Calculated properties

[RPBE on r2SCAN geometries] P atom inserted into amorphous MoN, starting positions at the largest voids, after relaxation, mean over sites (remark: the same calculation in r2SCAN missed its lab check; a learned potential made the glass; single hops understate the barrier to diffusion): barrier of the easiest single hop = 1.51 eV, solution energy at the easiest hop's saddle (against bulk P) = 2.03 eV
[PBEsol on r2SCAN geometries] an extra Y atom in amorphous Cu50Ta50, relaxed from the largest voids, mean over sites (remark: the same calculation in r2SCAN missed its lab check; a learned potential made the glass; other atoms move most in some hops; single hops understate the barrier to diffusion): barrier of the easiest single hop = 1.77 eV
[PBEsol on r2SCAN geometries] an extra La atom in amorphous Ni50Ta50, relaxed from the largest voids, mean over sites (remark: the same calculation in r2SCAN missed its lab check; a learned potential made the glass; single hops understate the barrier to diffusion): barrier of the easiest single hop = 1.78 eV
[DFT (r2SCAN)] an extra Bi atom in amorphous WSi2, relaxed from the largest voids, mean over sites (remark: this method missed its lab check; a learned potential made the glass; other atoms move most in some hops; a lower path may be missing; single hops understate the barrier to diffusion): barrier of the easiest single hop = 1.42 eV, solution energy at the easiest hop's saddle (against bulk Bi) = 4.03 eV
[RPBE on r2SCAN geometries] V atom inserted into amorphous Ta2N, starting positions at the largest voids, after relaxation, mean over sites (remark: the same calculation in r2SCAN missed its lab check; a learned potential made the glass; the glass settled further at some sites; single hops understate the barrier to diffusion): barrier of the easiest single hop = 1.48 eV, solution energy at the easiest hop's saddle (against bulk V) = 1.24 eV
[DFT (r2SCAN)] an extra Be atom in amorphous Ni50Zr50, relaxed from the largest voids, mean over sites (remark: this method missed its lab check; a learned potential made the glass; other atoms move most in some hops; single hops understate the barrier to diffusion): barrier of the easiest single hop = 0.63 eV
[DFT (r2SCAN)] K atom inserted into amorphous WSi2, starting positions at the largest voids, after relaxation, mean over sites (remark: this method missed its lab check; a learned potential made the glass; other atoms move most in some hops; some hops end in hardly any well; some hops don't start from their lowest state; single hops understate the barrier to diffusion): barrier of the easiest single hop = 1.02 eV, solution energy at the easiest hop's saddle (against bulk K) = 3.92 eV
[PBEsol on r2SCAN geometries] an extra V atom in amorphous WSi2, relaxed from the largest voids, mean over sites (remark: the same calculation in r2SCAN missed its lab check; a learned potential made the glass; single hops understate the barrier to diffusion): barrier of the easiest single hop = 1.43 eV, solution energy at the easiest hop's saddle (against bulk V) = 0.71 eV
[PBEsol on r2SCAN geometries] Y atom inserted into amorphous W36Si14N50, starting positions at the largest voids, after relaxation, mean over sites (remark: the same calculation in r2SCAN missed its lab check; a learned potential made the glass; some hops don't start from their lowest state; single hops understate the barrier to diffusion): barrier of the easiest single hop = 1.77 eV
[RPBE on r2SCAN geometries] K atom inserted into amorphous Ni55W45, starting positions at the largest voids, after relaxation, mean over sites (remark: the same calculation in r2SCAN missed its lab check; a learned potential made the glass; other atoms move most in some hops; single hops understate the barrier to diffusion): barrier of the easiest single hop = 1.91 eV
[PBEsol on r2SCAN geometries] In atom inserted into amorphous W39Si23N38, starting positions at the largest voids, after relaxation, mean over sites (remark: the same calculation in r2SCAN missed its lab check; a learned potential made the glass; other atoms move most in some hops; single hops understate the barrier to diffusion): barrier of the easiest single hop = 2.55 eV, solution energy at the easiest hop's saddle (against bulk In) = 3.05 eV
[DFT (r2SCAN)] Ti atom inserted into amorphous Ni60Nb40, starting positions at the largest voids, after relaxation, mean over sites (remark: this method missed its lab check; a learned potential made the glass; single hops understate the barrier to diffusion): barrier of the easiest single hop = 1.32 eV
[DFT (r2SCAN)] Nb atom inserted into amorphous W39Si23N38, starting positions at the largest voids, after relaxation, mean over sites (remark: this method missed its lab check; a learned potential made the glass; the glass settled further at some sites; other atoms move most in some hops; single hops understate the barrier to diffusion): barrier of the easiest single hop = 1.84 eV
[DFT (r2SCAN)] an extra Y atom in amorphous MoN, relaxed from the largest voids, mean over sites (remark: this method missed its lab check; a learned potential made the glass; other atoms move most in some hops; the glass settled further at some sites; single hops understate the barrier to diffusion): barrier of the easiest single hop = 1.90 eV, solution energy at the easiest hop's saddle (against bulk Y) = -0.70 eV